DFT results

- Kr (Fm-3m), at 8 GPa: r²SCAN+D3(BJ) onset of strong absorption (10 per μm) 9.695 eV, reflectance at 589 nm 6.271 %, refractive index at 589 nm 1.668, extinction coefficient at 589 nm 0.000, refractive index at 193 nm 1.815, extinction coefficient at 193 nm 0.000; vs lab value: Kr (solid, Fm-3m) at ambient pressure: refractive index = 1.367 (at 589 nm, 67 K)